Computed values

| compound | symmetry | system | theory | remark | result |
|---|---|---|---|---|---|
| ordered Hf₀.₅Zr₀.₅VSe₄ | No. 10 | at 2 GPa | HSE06+D3(BJ) | - | largest single-site spin moment (m_max) 1.404 μ_B |
| Li2GeTe3 | P1 | - | DFT (PBEsol) | doubtful | directional harmonic mean hole mass ⟨1/m_h*⟩⁻¹ 0.769 m_e |
| CdMg3S4 | Pmm2 | - | DFT (PBEsol) | - | V/N 23.1 Å³/atom |
| Ba₄SbO₆ | No. 167 | - | MS-PBEl | doubtful: it includes the strain energy of another functional's geometry | formation enthalpy -2.24 eV per atom |